PBEsol predicts that CuInAlGa3O8 [R3m] has a density of states within about 0.4 eV of the Fermi energy of 0.436 states/eV per atom, a Voigt–Reuss–Hill shear modulus of 59.34 GPa, a Young's modulus (Voigt–Reuss–Hill average) of 160.0 GPa, a Γ-point frequency of the computational cell's topmost phonon branch of 712.6 cm⁻¹, an energy of mixing ΔE_mix (reference states: CuInAl4O8 and CuInGa4O8, both in space group F-43m) of 3.120 meV atom⁻¹ and a Poisson's ratio (Voigt–Reuss–Hill average) of 0.348.

vdW-DF2 gives ordered Hf0.5Ti0.5W2 [F-43m] a density of states within about 0.4 eV of the Fermi energy of 0.510 states/eV per atom.